First-principles data

When a neutral Al-on-Fe antisite (next to 8 Fe) in D03-ordered Fe3Al (32-atom cell, Al-rich growth conditions) is calculated with r2SCAN+rVV10 (remark: doubtful: it includes the strain energy of another functional's geometry), the formation energy is -0.04 eV. We ran PET-OMat-S (machine-learned potential) on a neutral Ga vacancy (site 2 of 3) in InGa5P6 in Pmm2 (24-atom cell, from the pure elements) and found that its formation energy is 4.24 eV. When a neutral Te-site vacancy (site 1 of 3) in trigonal ordered CdSe0.625Te0.375 in P3m1 (supercell size: 48 atoms, reference: pure elements) is calculated with HSE06, the formation energy is 2.66 eV. We ran r2SCAN+SOC on a neutral Cu vacancy in LaPtCu4 in F-43m (24-atom cell, from the pure elements) and found that its formation energy is 0.55 eV. We ran PET-MAD-S 1.6 (machine-learned potential) on a neutral Hf-on-Ti antisite in rhombohedral Hf2Ti2VN5 in R-3m (supercell size: 40 atoms, reference: pure elements) and found that its formation energy is 0.09 eV. When a neutral Ta-site vacancy (site 1 of 3) in orthorhombic Ta6NbWC8 in Immm (supercell size: 32 atoms, reference: pure elements) is calculated with PBEsol (remark: doubtful), the formation energy is 4.21 eV. When a neutral B vacancy in LuIr3B2 in P6/mmm (36-atom cell, from the pure elements) is calculated with MS-PBEl (remark: doubtful: it includes the strain energy of another functional's geometry), the formation energy is 0.82 eV. We ran PBEsol on a neutral O interstitial in HfNiZn11 in P-1 (26-atom cell, from the pure elements) and found that its formation energy is -1.43 eV. We ran LDA on a neutral As vacancy in SrAsH in P21/m (48-atom cell, from the pure elements) (remark: doubtful: it includes the strain energy of another functional's geometry) and found that its formation energy is 1.84 eV. We ran revTPSS on a neutral Ru-on-Mo antisite (site 2 of 2) in trigonal NbMo2RuN4 in P3m1 (supercell size: 32 atoms, reference: pure elements) (remark: doubtful: it includes the strain energy of another functional's geometry) and found that its formation energy is 2.14 eV. We ran HSE06 on neutral interstitial H in tetragonal InSb2O4Br in P4/mmm (supercell size: 32 atoms, reference: pure elements) (remark: doubtful: it includes the strain energy of another functional's geometry) and found that its formation energy is 1.87 eV. We ran vdW-DF2 on a neutral Pd-site vacancy (site 3 of 5) in tetragonal PtPd12Sn3 in P4/mmm (supercell size: 32 atoms, reference: pure elements) (remark: doubtful: it includes the strain energy of another functional's geometry) and found that its formation energy is -0.28 eV. We ran r2SCAN on a neutral P vacancy in BSiPN4 in R3 (49-atom cell, from the pure elements) and found that its formation energy is 8.57 eV. We ran PET-OMat-S (machine-learned potential) on a neutral Ge-on-Sn antisite in tetragonal Yb2SnGe2 in P4/mbm (supercell size: 30 atoms, reference: pure elements) and found that its formation energy is 0.12 eV. When a neutral La-on-Pd antisite in tetragonal La2PdCu3Al4 in P-4m2 (supercell size: 40 atoms, reference: pure elements) is calculated with HSE06 (remark: doubtful: it includes the strain energy of another functional's geometry), the formation energy is 2.76 eV. We ran mBEEF on a neutral Al-site vacancy (next to 6 Al, 3 Cr and 3 Ti) in trigonal Ti3CrAl2C2 in P3m1 (supercell size: 32 atoms, reference: pure elements) (remark: doubtful: it includes the strain energy of another functional's geometry) and found that its formation energy is 2.17 eV. We ran PET-OMAD-S+D3(BJ) (machine-learned potential) on a neutral N-site vacancy (site 2 of 3) in trigonal In4N3As in P3m1 (supercell size: 32 atoms, reference: pure elements) and found that its formation energy is 1.50 eV. We ran LDA on a neutral Cd-site vacancy in trigonal Pb2CdSe2Te in P-3m1 (supercell size: 24 atoms, reference: pure elements) (remark: doubtful: it includes the strain energy of another functional's geometry) and found that its formation energy is 1.92 eV. When a neutral N interstitial in In6GaAlN8 in Pm (32-atom cell, from the pure elements) is calculated with HSE06 (remark: doubtful: it includes the strain energy of another functional's geometry), the formation energy is 2.63 eV. We ran PBEsol on a neutral Mg-site vacancy (site 2 of 2) in monoclinic Mg3Zn4O7 in C2 (supercell size: 28 atoms, reference: pure elements) and found that its formation energy is 8.22 eV. We ran PET-OMat-S (machine-learned potential) on a neutral Ga-site vacancy (3-fold site) in trigonal Ga2Al4N3P3 in P3m1 (supercell size: 48 atoms, reference: pure elements) and found that its formation energy is 4.51 eV. We ran OFR2 on a neutral Cd-site vacancy in hexagonal Zr5CdPb3 in P6_3/mcm (supercell size: 36 atoms, reference: pure elements) (remark: doubtful: it includes the strain energy of another functional's geometry) and found that its formation energy is 0.93 eV. We ran PET-MAD-S 1.6 (machine-learned potential) on a neutral Ga-site vacancy (site 2 of 4) in triclinic ordered Ga0.7Al0.3 in P-1 (30-atom cell, Ga-rich growth conditions) and found that its formation energy is -0.08 eV. When a neutral Mg-site vacancy (site 3 of 3) in monoclinic Mg5VO6 in C2/m (supercell size: 36 atoms, reference: pure elements) is calculated with r2SCAN, the formation energy is 2.18 eV.